Calculated properties

With a mean-field microkinetic model on r²SCAN+rVV10//rev-vdW-DF2 (worse than guessing on published processes), we obtain for Cp2MoH2/SiH₂Cl₂ thermal ALD of Mo₅Si₃ on Si-terminated Mo₅Si₃(110) (doses: 10 Pa for 2 s then 100 Pa for 10 s, with 5 s purges) (remark: this model missed its lab check; the model has no sink for the precursor's carbon, so any that stays limits growth; some by-products' volatility is assumed; no growth of Mo5Si3, with solid SiC favoured; that may be false, as this functional puts deposition too far uphill) a net Mo growth per cycle (200 °C) of 0.00 atoms/nm², a net Si growth per cycle (200 °C) of 0.00 atoms/nm², a net Mo growth per cycle (300 °C) of 0.00 atoms/nm², a net Si growth per cycle (300 °C) of 0.00 atoms/nm², a net Mo growth per cycle (400 °C) of 0.00 atoms/nm² and a net Si growth per cycle (400 °C) of 0.00 atoms/nm². Calculations on Mo thermal ALD on Mo(110) with MoOF₄ as the precursor and (CH₃)₂NNH₂ as the co-reactant (doses: 10 Pa for 2 s then 100 Pa for 10 s, with 5 s purges) with a mean-field microkinetic model on RPBE//rev-vdW-DF2 (worse than guessing on published processes) (remark: this model missed its lab check; saturation is unsure, as dense layers rebuild the surface; no growth of Mo, with solid MoF3 favoured; that may be false, as this functional puts deposition too far uphill) yield a net Mo growth per cycle (300 °C) of 0.00 atoms/nm². Calculations on MoO₂Br₂→SiH₄→H₂ thermal ALD of MoSi₂ on Mo/Si-terminated tetragonal MoSi₂ (110) (doses: 10 Pa for 2 s then 100 Pa for 10 s then 100 Pa for 10 s, with 5 s purges) with a mean-field microkinetic model on r²SCAN+rVV10//rev-vdW-DF2 (worse than guessing on published processes) (remark: this model missed its lab check; some by-products' volatility is assumed; self-limited growth, with solid SiO2 favoured) yield a net Mo growth per cycle (300 °C) of 0.23 atoms/nm² and a net Si growth per cycle (300 °C) of 0.47 atoms/nm². With a mean-field microkinetic model on optB88-vdW//rev-vdW-DF2 (worse than guessing on published processes), we obtain for thermal ALD of Mo2N on Mo/N-terminated β-Mo2N(001) from MoCl4, then NH3, then H2 (doses: 10 Pa for 2 s then 100 Pa for 10 s then 100 Pa for 10 s, with 5 s purges) (remark: this model missed its lab check; the model lacks some of a nitride's states, so a lack of growth may be false; saturation is unsure, as dense layers rebuild the surface; self-limited growth, off the film's composition) a net Mo growth per cycle (400 °C) of 0.47 atoms/nm² and a net N growth per cycle (400 °C) of 0.47 atoms/nm².